Calculations on near-interfacial V_O defect with one H atom added, a-Al2O3 on a-InGa3Zn2O8 (at a depth of 0.3 Å in amorphous InGa3Zn2O8 from interface 1) with TASK (remark: one site in one model; one charge is only metastable; the glass itself may hold the carrier; the passivant doesn't stay bonded at the defect; its depth differs with its charge; the same calculation in HSE06 missed its lab check) yield a (+2/+1) charge transition level above the a-InGa3Zn2O8 VBM of -0.34 eV.

With DFT (r2SCAN), we obtain for O-deficient site (V_O) with 2 H added, close to the a-HfO2/a-InGa3Zn2O8 interface (at a depth of 5.8 Å in amorphous HfO2 from interface 1) (remark: one site in one model; a metastable level in HSE06; the passivant doesn't stay bonded at the defect; the same calculation in HSE06 missed its lab check) a (+3/+2) charge transition level above the a-InGa3Zn2O8 VBM of 0.63 eV.